Simulation summary

Task: estimate the rSCAN result for H4 Pd1 Sr2 (I4/mmm).
Answer: volume 14.9 Å³ per atom